crystal  symmetry  case  theory  strain normal to the (001) plane [%]
yttrium oxytelluride (Y$_{2}$O$_{2}$Te)  I4/mmm  under biaxial strain of +2% in the (001) plane  DFT (PBEsol)  -1.330
tetragonal molybdenum digermanide  -  under biaxial strain of -0.5% in the (001) plane  DFT (PBEsol)  0.249
Ge$_{2}$SiN$_{4}$  I$\bar{4}$2d  under biaxial strain of -2.4% in the (001) plane  DFT (PBEsol)  2.794
La$_{2}$Sb  I4/mmm  under biaxial strain of -0.8% in the (001) plane  DFT (PBEsol)  0.497
barium indium niobate (Ba$_{2}$InNbO$_{6}$)  P4/mmm  under biaxial strain of -0.5% in the (001) plane  DFT (PBE)  0.385
tetragonal trizinc diphosphide  -  under biaxial strain of -1.6% in the (001) plane  DFT (PBE)  1.446
ordered BaHf$_{0.25}$Zr$_{0.25}$Ti$_{0.5}$O$_{3}$  I4/mmm  under biaxial strain of +1% in the (001) plane  DFT (PBEsol)  -0.578
ZrTiNbN$_{3}$  I4mm  under biaxial strain of -1% in the (001) plane  DFT (PBE)  0.483